Calculated properties

CdZnMg2Li4As4 [No. 121] | DFT (PBEsol) | aggregate compressional wave velocity VP: 5.015 km s⁻¹ | polycrystalline shear wave velocity: 3.037 km s⁻¹ | elastic Debye temperature θD: 375.0 K